Relaxed structures from a DFT study of an O vacancy near the interface of Al2SiO5 on GaN(0001)

They can include metastable forms and reference structures, such as a clean host or a free molecule. Learned potentials proposed many of the starting structures, and made any amorphous part.

A periodic cell (Al30Ga75H4N75O75Si15), relaxed in r2SCAN:
274
Lattice="11.4785 0 0 -0.4415 11.47 0 0.5053 -0.5656 23.5528" pbc="T T T"
N 3.596 0.918 0.035
N 0.482 1.655 0.04
N 10.307 7.824 0.003
N 7.228 8.607 0.041
N 0.999 10.117 0.017
N 2.716 3.941 0.095
N 8.08 5.551 0.058
N 9.385 10.861 0.055
Ga 8.473 0.721 0.502
Ga 5.388 1.506 0.506
Ga 7.583 3.732 0.546
Ga 10.71 3.009 0.628
Ga 4.513 4.516 0.592
Ga 1.452 5.296 0.611
Ga 9.891 6.001 0.578
Ga 6.701 6.821 0.615
Ga 3.664 7.559 0.615
Ga 0.611 8.299 0.603
Ga 5.862 9.852 0.578
Ga 2.81 10.559 0.597
Ga 2.251 2.182 0.693
Ga 8.958 9.058 0.681
Ga -0.325 11.368 0.696
N 8.482 0.684 2.479
N 5.403 1.447 2.485
N 7.609 3.739 2.513
N 9.837 6.034 2.546
N 5.857 9.885 2.536
N 2.3 2.187 2.617
N 10.705 2.978 2.578
N 4.521 4.501 2.56
N 1.443 5.294 2.572
N 6.733 6.806 2.574
N 3.635 7.57 2.574
N 0.575 8.322 2.556
N 8.96 9.091 2.608
N 2.763 10.616 2.556
N -0.336 11.372 2.617
Ga 6.726 0.192 3.174
Ga 3.651 0.924 3.201
Ga 0.535 1.694 3.244
Ga 8.925 2.468 3.165
Ga 5.844 3.23 3.166
Ga 2.758 3.995 3.195
Ga 11.156 4.767 3.2
Ga 8.061 5.525 3.173
Ga 4.964 6.285 3.187
Ga 1.888 7.059 3.232
Ga 10.288 7.81 3.209
Ga 7.172 8.59 3.195
Ga 4.091 9.352 3.197
Ga 1.007 10.103 3.223
Ga 9.361 10.886 3.211
N 6.729 0.183 5.134
N 8.934 2.463 5.125
N 5.842 3.23 5.125
N 8.058 5.525 5.134
N 4.957 6.289 5.141
N 3.638 0.929 5.159
N 0.544 1.691 5.191
N 2.751 3.987 5.155
N 11.153 4.758 5.151
N 1.876 7.062 5.178
N 10.278 7.827 5.163
N 7.167 8.593 5.15
N 4.08 9.354 5.154
N 0.995 10.117 5.175
N 9.373 10.886 5.16
Ga 11.58 -0.094 5.825
Ga 8.494 0.689 5.788
Ga 5.399 1.455 5.781
Ga 2.316 2.208 5.811
Ga 10.696 2.977 5.782
Ga 7.608 3.736 5.763
Ga 4.517 4.508 5.775
Ga 1.439 5.27 5.794
Ga 9.828 6.036 5.77
Ga 6.72 6.8 5.768
Ga 3.65 7.567 5.798
Ga 0.562 8.34 5.825
Ga 8.935 9.096 5.789
Ga 5.841 9.867 5.79
Ga 2.759 10.618 5.823
N 8.503 0.687 7.74
N 5.384 1.461 7.729
N 10.701 2.977 7.735
N 7.606 3.733 7.718
N 4.506 4.511 7.727
N 1.44 5.275 7.744
N 9.837 6.039 7.716
N 6.71 6.798 7.719
N 3.648 7.563 7.745
N 8.936 9.092 7.745
N 5.832 9.869 7.744
N 11.571 -0.098 7.794
N 2.308 2.203 7.783
N 0.572 8.357 7.78
N 2.749 10.614 7.788
Ga 6.721 0.197 8.344
Ga 8.057 5.534 8.307
Ga 3.643 0.921 8.414
Ga 0.525 1.695 8.394
Ga 8.941 2.474 8.373
Ga 5.826 3.248 8.363
Ga 2.755 4.004 8.395
Ga 11.156 4.759 8.359
Ga 4.948 6.281 8.401
Ga 1.892 7.057 8.396
Ga 10.279 7.823 8.366
Ga 7.16 8.581 8.362
Ga 4.074 9.327 8.428
Ga 9.352 10.866 8.425
Ga 0.992 10.135 8.478
N 8.075 5.55 10.235
N 6.712 0.228 10.267
N 8.949 2.491 10.335
N 5.814 3.266 10.31
N 11.168 4.755 10.312
N 1.896 7.054 10.332
N 10.309 7.814 10.306
N 7.145 8.571 10.304
N 3.637 0.912 10.387
N 0.501 1.691 10.361
N 2.741 4.004 10.366
N 4.938 6.259 10.361
N 4.072 9.298 10.382
N 9.308 10.858 10.406
N 0.978 10.167 10.498
Ga 5.402 1.466 10.938
Ga 2.286 2.204 10.891
Ga 7.598 3.796 10.851
Ga 9.832 6.04 10.858
Ga 6.717 6.779 10.888
Ga 5.846 9.886 10.899
Ga 8.438 0.717 10.965
Ga 10.698 3.007 10.981
Ga 1.433 5.299 10.969
Ga 0.582 8.32 10.96
Ga 8.911 9.019 11.01
Ga 11.484 -0.065 11.054
Ga 4.5 4.508 11.05
Ga 3.641 7.524 11.12
Ga 2.817 10.587 11.124
H 9.021 8.66 12.491
O 5.993 10.361 12.608
O 7.566 3.839 12.699
O 9.789 5.684 12.707
O 6.831 6.412 12.676
O 8.336 1.094 12.835
O 5.444 1.823 12.796
O 2.224 2.094 12.753
O 0.954 8.174 12.778
O 11.074 0.376 12.907
O 11.094 3.162 12.892
O 4.15 4.168 12.92
O 1.18 5.457 12.871
O 3.563 7.079 12.899
O 3.289 10.405 12.894
Al 7.099 2.272 13.411
Al 0.606 1.779 13.518
Al 11.132 4.838 13.499
Al 8.183 5.439 13.506
Al 3.858 2.244 13.61
Al 2.138 6.674 13.796
Al 9.49 0.188 13.889
O 8.12 10.1 14.012
Si 6.432 10.09 14.098
Si 0.536 8.826 14.204
Al 6.335 7.05 14.278
O 1.311 10.219 14.45
Si 2.859 10.79 14.384
Si 4.261 4.772 14.453
O 10.477 8.895 14.485
O 3.458 0.887 14.637
O 8.111 7.041 14.621
O 5.925 8.657 14.623
O 5.547 5.605 14.848
O 8.752 4.484 14.873
Al 8.816 8.641 14.854
O 7.068 2.43 15.079
O 4.063 3.26 15.143
O 2.937 5.531 15.109
O 1.142 7.549 15.108
O 6.45 -0.27 15.161
O 0.774 1.713 15.194
O 11.193 5.248 15.281
O 9.704 0.759 15.47
O 3.53 10.274 15.855
Si 9.755 4.754 16.034
O 8.604 9.247 16.422
Al 0.095 6.751 16.466
Al 1.038 0.784 16.563
Si 6.632 2.46 16.576
Al 5.583 -0.351 16.65
O 5.266 1.541 16.845
Al 3.575 2.427 16.766
O 10.099 3.352 16.831
O 1.782 3.517 16.942
O 0.758 10.542 16.892
Al 9.464 1.394 17.011
Al 2.775 5.07 16.972
O 9.685 6.102 16.971
O 6.577 3.914 17.226
O 2.658 0.974 17.298
O 11.133 8.136 17.438
Al 2.633 10.63 17.409
O 7.737 1.619 17.511
O 1.46 6.191 17.474
Al 0.24 3.219 17.666
O 3.897 6.659 17.673
O 3.988 3.915 17.768
O 6.706 6.757 17.78
Si 8.123 9.712 17.835
O 6.509 10.146 17.762
O 11.301 1.376 17.865
Si 0.369 9.409 18.008
O 9.336 -0.268 18.235
O 4.186 10.822 18.223
Al 8.436 6.725 18.259
O 2 9.043 18.262
Si 5.305 6.929 18.535
Al 2.43 7.317 18.508
Al 5.543 4.122 18.608
O 8.416 8.45 18.822
O 11.325 4.072 19.121
Al 10.722 0.165 19.245
Al 5.428 10.101 19.223
O 11.206 10.203 19.22
O 8.835 5.292 19.293
O 4.971 8.335 19.301
Al 7.533 1.758 19.371
O 9.173 2.523 19.39
O 6.202 2.859 19.644
O 5.302 5.626 19.586
Si 9.783 4.065 19.658
O 7.073 0.116 19.962
O 2.342 6.872 20.135
O 10.687 0.886 20.907
O 5.319 10.091 21.096
O 1.756 -0.404 21.286
O 7.675 2.006 21.336
O 1.439 2.566 21.285
O 10.137 3.744 21.274
O 11.531 5.941 21.274
O 9.335 7.387 21.288
O 7.985 9.861 21.326
O 4.617 2.553 21.42
O 2.381 4.734 21.372
O 6.237 7.511 21.396
O 0.274 8.585 21.39
O 2.957 9.018 21.364
Si 6.233 2.946 21.513
Al 0.486 4.268 21.542
O 6.622 4.508 21.517
Al 5.546 5.877 21.544
Si 2.917 6.307 21.533
Si 6.738 10.85 21.48
Al 9.448 2.115 21.554
Al 4.633 8.512 21.573
Al 0.856 0.981 21.731
Al 7.864 8.152 21.699
Al 3.065 3.177 21.799
Si 10.849 7.275 21.775
Si 1.524 9.552 21.794
H 4.055 0.36 22.567
H 8.543 4.996 22.589
H 9.893 10.23 22.588
N 7.184 -0.323 23.26
N 9.478 1.926 23.442
N 6.323 2.7 23.423
N 2.419 6.515 23.364
N 11.722 4.179 23.493
N 5.455 5.734 23.548
N 4.639 8.749 23.514

A periodic cell (Al30Ga75H4N75O75Si15, charge +2), relaxed in r2SCAN:
274
Lattice="11.4785 0 0 -0.4415 11.47 0 0.5053 -0.5656 23.5528" pbc="T T T"
N 3.584 0.926 0.022
N 0.445 1.659 0.036
N 2.662 3.949 0.045
N 10.29 7.845 0.01
N 1.005 10.137 0.006
N 8.049 5.565 0.071
N 9.377 10.874 0.068
Ga 8.442 0.72 0.546
Ga 5.379 1.479 0.548
Ga 4.468 4.501 0.535
Ga 3.655 7.556 0.471
Ga 10.659 3.004 0.624
Ga 7.55 3.734 0.557
Ga 1.389 5.256 0.612
Ga 9.859 5.997 0.6
Ga 6.685 6.86 0.583
Ga 0.591 8.348 0.632
Ga 5.864 9.885 0.556
Ga 2.824 10.564 0.59
Ga 2.223 2.174 0.679
Ga 8.925 9.088 0.708
Ga -0.338 11.377 0.712
N 3.611 7.554 2.445
N 8.471 0.686 2.502
N 5.383 1.451 2.5
N 7.583 3.739 2.503
N 4.498 4.508 2.493
N 1.415 5.295 2.541
N 9.819 6.04 2.539
N 6.696 6.813 2.521
N 0.563 8.326 2.546
N 5.84 9.88 2.512
N 2.757 10.611 2.534
N 2.282 2.189 2.594
N 10.679 2.983 2.563
N 8.943 9.091 2.612
N -0.346 11.371 2.619
Ga 6.708 0.186 3.183
Ga 3.631 0.923 3.204
Ga 0.517 1.7 3.244
Ga 8.904 2.471 3.181
Ga 5.818 3.238 3.164
Ga 2.743 3.994 3.179
Ga 11.131 4.765 3.209
Ga 8.031 5.529 3.161
Ga 4.932 6.287 3.154
Ga 1.884 7.057 3.206
Ga 10.272 7.812 3.22
Ga 7.146 8.592 3.194
Ga 4.079 9.333 3.163
Ga 1.003 10.111 3.23
Ga 9.35 10.89 3.23
N 6.715 0.179 5.131
N 3.623 0.926 5.149
N 8.92 2.466 5.125
N 5.824 3.236 5.111
N 2.739 3.989 5.129
N 11.141 4.758 5.143
N 8.043 5.528 5.112
N 4.939 6.289 5.1
N 1.871 7.059 5.144
N 7.155 8.587 5.136
N 4.067 9.34 5.118
N 0.532 1.693 5.181
N 10.271 7.825 5.156
N 0.987 10.114 5.168
N 9.365 10.884 5.165
Ga 11.574 -0.095 5.83
Ga 8.482 0.687 5.792
Ga 5.386 1.456 5.776
Ga 2.305 2.208 5.809
Ga 10.685 2.976 5.788
Ga 7.592 3.74 5.761
Ga 4.502 4.511 5.77
Ga 1.43 5.27 5.789
Ga 9.814 6.035 5.771
Ga 6.703 6.796 5.759
Ga 3.639 7.563 5.793
Ga 0.558 8.335 5.822
Ga 8.925 9.092 5.791
Ga 5.825 9.859 5.783
Ga 2.754 10.611 5.816
N 8.497 0.683 7.737
N 5.379 1.462 7.718
N 10.697 2.975 7.732
N 7.599 3.732 7.711
N 4.497 4.509 7.717
N 1.435 5.272 7.735
N 9.832 6.035 7.71
N 6.7 6.789 7.703
N 3.642 7.557 7.734
N 8.933 9.085 7.74
N 5.822 9.86 7.732
N 11.57 -0.101 7.791
N 2.303 2.203 7.773
N 0.571 8.349 7.772
N 2.748 10.609 7.776
Ga 6.713 0.192 8.332
Ga 8.052 5.532 8.306
Ga 3.637 0.919 8.405
Ga 0.522 1.695 8.395
Ga 8.936 2.472 8.369
Ga 5.82 3.248 8.36
Ga 2.75 4.001 8.399
Ga 11.152 4.756 8.361
Ga 4.942 6.276 8.4
Ga 1.889 7.051 8.399
Ga 10.278 7.818 8.368
Ga 7.155 8.571 8.351
Ga 4.066 9.321 8.427
Ga 9.349 10.86 8.419
Ga 0.992 10.129 8.473
N 8.08 5.547 10.231
N 6.706 0.219 10.255
N 8.951 2.487 10.33
N 5.815 3.264 10.31
N 11.17 4.749 10.314
N 1.901 7.045 10.337
N 10.317 7.809 10.31
N 7.147 8.557 10.287
N 3.636 0.909 10.374
N 0.505 1.69 10.36
N 2.741 3.998 10.373
N 4.94 6.252 10.358
N 4.066 9.291 10.384
N 9.311 10.849 10.4
N 0.985 10.161 10.492
Ga 7.603 3.794 10.846
Ga 8.436 0.708 10.938
Ga 5.401 1.461 10.925
Ga 2.288 2.195 10.895
Ga 9.836 6.035 10.863
Ga 6.72 6.771 10.887
Ga 5.847 9.872 10.873
Ga 11.492 -0.07 11.038
Ga 10.7 3.002 10.988
Ga 1.431 5.291 10.976
Ga 0.592 8.316 10.963
Ga 8.909 9.009 10.999
Ga 4.501 4.503 11.054
Ga 3.648 7.512 11.123
Ga 2.82 10.591 11.119
H 8.999 8.641 12.484
O 6.027 10.301 12.588
O 7.594 3.827 12.698
O 9.802 5.678 12.714
O 6.834 6.39 12.675
O 8.337 1.068 12.814
O 5.451 1.813 12.79
O 2.246 2.062 12.764
O 1.015 8.191 12.786
O 11.103 0.364 12.893
O 11.112 3.157 12.905
O 4.152 4.161 12.943
O 1.182 5.459 12.888
O 3.594 7.056 12.911
O 3.297 10.494 12.901
Al 7.111 2.255 13.383
Al 0.619 1.769 13.53
Al 11.136 4.833 13.523
Al 8.199 5.417 13.512
Al 3.875 2.249 13.605
Al 9.515 0.167 13.83
Al 2.152 6.678 13.788
O 8.153 10.084 14.029
Si 6.465 10.073 14.079
Si 0.579 8.838 14.207
Al 6.342 7.046 14.265
Si 2.877 10.826 14.402
Si 4.271 4.781 14.47
O 10.515 8.873 14.474
O 1.339 10.233 14.492
O 8.122 7.008 14.615
O 3.503 0.924 14.714
O 5.961 8.656 14.651
Al 8.851 8.6 14.816
O 8.821 4.476 14.89
O 5.551 5.617 14.876
O 7.075 2.502 15.046
O 6.476 -0.249 15.105
O 2.931 5.503 15.15
O 1.198 7.565 15.12
O 0.816 1.722 15.208
O 4.105 3.261 15.163
O 11.219 5.286 15.324
O 9.747 0.78 15.39
O 3.56 10.28 15.863
Si 9.783 4.789 16.077
O 8.661 9.106 16.429
Si 6.708 2.491 16.549
Al 0.167 6.78 16.461
Al 1.122 0.892 16.625
Al 5.19 11.045 16.596
Al 3.762 2.335 16.714
Al 9.545 1.33 16.943
O 5.395 1.51 16.863
O 10.079 3.418 16.964
Al 2.704 4.982 16.974
O 9.691 6.127 17.025
O 0.81 10.628 16.969
O 1.632 3.564 17.071
O 2.744 1.021 17.345
O 6.597 3.895 17.304
O 7.857 1.666 17.447
O 11.189 8.164 17.424
Al 2.681 10.656 17.428
O 1.512 6.225 17.541
O 6.524 10.072 17.646
Al 11.637 3.255 17.846
O 3.979 3.868 17.762
O 3.979 6.704 17.806
Si 8.143 9.687 17.782
O 11.283 1.399 17.922
O 6.72 6.75 17.928
Si 0.409 9.435 18.017
O 9.383 -0.29 18.13
O 4.247 10.817 18.206
Al 8.466 6.784 18.266
O 2.036 9.06 18.298
Al 2.499 7.349 18.541
Al 5.512 4.071 18.651
Si 5.339 6.959 18.683
O 8.417 8.5 18.872
Al 10.709 0.11 19.24
Al 7.489 1.675 19.215
Al 5.532 10.175 19.193
O 11.195 10.157 19.25
O 11.245 4.043 19.378
O 8.801 5.368 19.365
O 5.03 8.397 19.457
O 9.001 2.558 19.626
O 7.178 0.025 19.723
O 6.196 2.753 19.673
O 5.316 5.588 19.739
Si 9.633 4.097 19.781
O 2.571 6.943 20.233
O 10.629 0.877 20.888
O 5.371 10.319 21.108
O 1.727 -0.379 21.264
O 1.371 2.506 21.256
O 2.23 4.674 21.26
O 9.375 7.433 21.255
O 3.013 9.138 21.331
O 7.524 1.538 21.442
O 4.569 2.649 21.387
O 9.987 3.806 21.399
O 0.284 6.063 21.353
O 6.294 7.5 21.369
O 0.378 8.566 21.377
O 8.011 10.02 21.351
Si 7.247 -0.354 21.466
Al 9.349 2.064 21.535
Si 6.205 2.817 21.529
Al 0.361 4.094 21.462
O 6.91 4.294 21.463
Al 5.971 5.754 21.477
Si 1.986 6.25 21.526
Al 4.71 8.723 21.484
Al 0.779 0.946 21.745
Al 7.898 8.288 21.652
Al 2.987 3.17 21.768
Si 10.843 7.389 21.834
Si 1.58 9.613 21.797
H 4.066 0.355 22.553
H 8.559 4.956 22.607
H 9.85 10.271 22.6
N 2.329 6.523 23.245
N 7.179 -0.333 23.332
N 5.425 5.701 23.329
N 9.428 1.923 23.422
N 6.286 2.674 23.397
N 11.673 4.178 23.437
N 4.647 8.75 23.429
N 7.734 8.067 23.542

A periodic cell (Al30Ga75H4N75O75Si15, charge -1, net moment 1 μB), relaxed in r2SCAN:
274
Lattice="11.4785 0 0 -0.4415 11.47 0 0.5053 -0.5656 23.5528" pbc="T T T"
N 3.597 0.917 0.025
N 0.484 1.653 0.034
N 8.081 5.549 0.049
N 7.229 8.605 0.033
N 1 10.115 0.008
N 9.386 10.86 0.047
N 2.717 3.941 0.087
Ga 8.472 0.717 0.504
Ga 5.39 1.506 0.501
Ga 7.583 3.732 0.549
Ga 10.713 3.008 0.631
Ga 4.514 4.515 0.59
Ga 1.452 5.294 0.609
Ga 9.892 5.999 0.577
Ga 6.702 6.819 0.614
Ga 3.664 7.558 0.616
Ga 0.611 8.297 0.6
Ga 5.864 9.852 0.578
Ga 2.81 10.56 0.598
Ga 2.253 2.18 0.691
Ga 8.959 9.057 0.679
Ga -0.325 11.367 0.694
N 8.483 0.683 2.476
N 5.405 1.448 2.477
N 7.609 3.74 2.511
N 9.838 6.034 2.541
N 0.576 8.321 2.549
N 5.858 9.884 2.532
N 2.3 2.187 2.612
N 10.706 2.979 2.576
N 4.522 4.501 2.554
N 1.443 5.294 2.567
N 6.734 6.806 2.569
N 3.635 7.569 2.57
N 8.961 9.09 2.602
N 2.764 10.616 2.551
N -0.335 11.371 2.612
Ga 6.727 0.192 3.173
Ga 3.653 0.924 3.201
Ga 0.536 1.693 3.245
Ga 8.926 2.467 3.167
Ga 5.845 3.228 3.168
Ga 2.759 3.995 3.196
Ga 11.157 4.767 3.202
Ga 8.063 5.525 3.175
Ga 4.965 6.285 3.189
Ga 1.888 7.059 3.233
Ga 10.289 7.809 3.21
Ga 7.173 8.59 3.197
Ga 4.092 9.352 3.198
Ga 1.008 10.102 3.224
Ga 9.362 10.886 3.213
N 6.73 0.183 5.133
N 8.935 2.463 5.125
N 5.843 3.23 5.125
N 8.06 5.525 5.134
N 4.959 6.289 5.141
N 3.64 0.929 5.157
N 0.546 1.69 5.191
N 2.752 3.988 5.154
N 11.154 4.759 5.151
N 1.878 7.061 5.177
N 10.28 7.826 5.162
N 7.169 8.592 5.151
N 4.082 9.354 5.154
N 0.996 10.116 5.175
N 9.375 10.884 5.16
Ga 11.582 -0.095 5.83
Ga 8.496 0.688 5.791
Ga 5.4 1.454 5.782
Ga 2.318 2.207 5.814
Ga 10.697 2.977 5.786
Ga 7.609 3.736 5.765
Ga 4.519 4.507 5.777
Ga 1.44 5.271 5.797
Ga 9.829 6.037 5.774
Ga 6.722 6.8 5.771
Ga 3.651 7.567 5.801
Ga 0.563 8.339 5.828
Ga 8.938 9.095 5.793
Ga 5.843 9.867 5.793
Ga 2.76 10.619 5.825
N 8.504 0.687 7.744
N 5.385 1.462 7.732
N 10.703 2.978 7.74
N 7.607 3.735 7.722
N 4.506 4.512 7.731
N 1.441 5.277 7.748
N 9.838 6.041 7.722
N 6.71 6.799 7.724
N 3.649 7.564 7.749
N 5.832 9.869 7.748
N 11.572 -0.098 7.8
N 2.309 2.203 7.786
N 0.573 8.357 7.785
N 8.938 9.093 7.751
N 2.75 10.614 7.792
Ga 6.723 0.198 8.347
Ga 8.058 5.536 8.31
Ga 3.643 0.921 8.417
Ga 0.527 1.695 8.4
Ga 8.941 2.474 8.375
Ga 5.827 3.249 8.364
Ga 2.756 4.004 8.397
Ga 11.157 4.76 8.363
Ga 4.949 6.282 8.404
Ga 1.894 7.059 8.4
Ga 10.28 7.825 8.372
Ga 7.162 8.582 8.366
Ga 4.074 9.329 8.432
Ga 9.354 10.867 8.432
Ga 0.994 10.136 8.483
N 8.076 5.552 10.242
N 6.713 0.229 10.274
N 8.95 2.493 10.342
N 5.816 3.267 10.315
N 11.17 4.756 10.32
N 1.901 7.056 10.34
N 10.312 7.815 10.316
N 7.149 8.571 10.31
N 3.638 0.912 10.395
N 0.502 1.691 10.372
N 2.743 4.004 10.371
N 4.939 6.261 10.367
N 4.074 9.299 10.39
N 9.309 10.857 10.419
N 0.981 10.167 10.511
Ga 5.403 1.468 10.94
Ga 2.287 2.203 10.895
Ga 7.599 3.797 10.851
Ga 9.833 6.042 10.86
Ga 6.717 6.782 10.89
Ga 5.848 9.887 10.9
Ga 8.439 0.719 10.97
Ga 10.699 3.007 10.984
Ga 4.501 4.508 11.049
Ga 1.436 5.299 10.969
Ga 0.587 8.322 10.965
Ga 8.913 9.018 11.018
Ga 11.486 -0.065 11.065
Ga 3.646 7.525 11.125
Ga 2.819 10.589 11.129
H 9.006 8.65 12.5
O 5.993 10.354 12.614
O 7.566 3.847 12.703
O 9.79 5.69 12.716
O 6.831 6.42 12.683
O 8.332 1.102 12.846
O 5.441 1.828 12.803
O 2.223 2.104 12.763
O 0.964 8.173 12.793
O 11.07 0.383 12.925
O 11.092 3.168 12.904
O 4.152 4.174 12.926
O 1.185 5.463 12.878
O 3.57 7.087 12.911
O 3.295 10.414 12.905
Al 7.094 2.281 13.409
Al 0.605 1.786 13.523
Al 11.138 4.845 13.497
Al 8.182 5.444 13.505
Al 3.857 2.255 13.612
Al 2.136 6.69 13.793
Al 9.487 0.203 13.9
O 8.12 10.112 14.022
Si 6.432 10.096 14.104
Si 0.539 8.834 14.212
Al 6.336 7.058 14.283
Si 2.86 10.801 14.389
Si 4.258 4.784 14.455
O 10.48 8.903 14.492
O 1.311 10.229 14.456
O 3.456 0.899 14.648
O 8.113 7.05 14.627
O 5.931 8.665 14.64
O 8.735 4.495 14.884
O 5.543 5.617 14.857
Al 8.817 8.65 14.852
O 7.058 2.437 15.079
O 4.061 3.272 15.148
O 2.934 5.54 15.113
O 1.142 7.559 15.122
O 6.445 -0.262 15.164
O 0.77 1.717 15.201
O 11.19 5.255 15.281
O 9.698 0.767 15.486
O 3.527 10.282 15.862
Si 9.752 4.761 16.031
O 8.613 9.256 16.424
Al 0.094 6.754 16.471
Al 1.028 0.776 16.562
Si 6.619 2.463 16.574
Al 5.578 -0.342 16.652
O 5.252 1.546 16.843
Al 3.56 2.431 16.761
O 10.1 3.355 16.82
O 1.786 3.521 16.93
O 0.754 10.537 16.895
Al 9.454 1.413 17.023
Al 2.778 5.076 16.969
O 9.687 6.107 16.973
O 6.568 3.915 17.224
O 2.647 0.975 17.302
Al 2.631 10.635 17.414
O 7.718 1.612 17.505
O 1.46 6.192 17.476
O 11.133 8.133 17.453
Al 0.242 3.218 17.65
O 3.896 6.656 17.665
O 3.98 3.914 17.773
O 6.708 6.755 17.773
Si 8.123 9.716 17.835
O 6.508 10.148 17.761
O 11.302 1.377 17.863
Si 0.368 9.409 18.016
O 9.329 -0.263 18.243
O 4.185 10.828 18.227
Al 8.436 6.724 18.258
O 2 9.045 18.268
Si 5.306 6.928 18.526
Al 2.434 7.318 18.507
Al 5.536 4.12 18.608
O 8.413 8.449 18.817
O 11.327 4.075 19.1
Al 10.718 0.173 19.244
Al 5.427 10.099 19.22
O 11.201 10.209 19.221
O 9.181 2.52 19.335
O 8.836 5.285 19.285
O 4.968 8.335 19.28
Al 7.537 1.762 19.368
O 6.202 2.859 19.638
Si 9.786 4.056 19.638
O 5.3 5.627 19.578
O 7.07 0.123 19.963
O 2.345 6.87 20.133
O 10.686 0.889 20.905
O 5.32 10.085 21.086
O 1.754 -0.407 21.277
O 7.693 2.03 21.316
O 1.441 2.562 21.274
O 10.14 3.73 21.252
O 11.526 5.936 21.261
O 9.336 7.387 21.277
O 7.983 9.854 21.311
O 4.62 2.562 21.409
O 2.379 4.732 21.362
O 6.233 7.512 21.386
O 0.278 8.579 21.378
O 2.958 9.02 21.354
Si 6.238 2.953 21.509
Al 0.486 4.266 21.538
O 6.622 4.516 21.506
Al 5.541 5.879 21.546
Si 2.918 6.303 21.531
Si 6.739 10.845 21.475
Al 9.456 2.111 21.574
Al 4.632 8.514 21.58
Al 0.859 0.98 21.729
Al 7.862 8.148 21.695
Al 3.066 3.176 21.794
Si 10.849 7.272 21.768
Si 1.524 9.55 21.789
H 4.055 0.359 22.557
H 8.541 4.995 22.581
H 9.895 10.229 22.579
N 7.185 -0.321 23.246
N 9.481 1.925 23.447
N 6.326 2.7 23.409
N 2.419 6.514 23.353
N 11.722 4.177 23.483
N 5.456 5.734 23.542
N 10.813 7.256 23.546
N 4.639 8.747 23.509
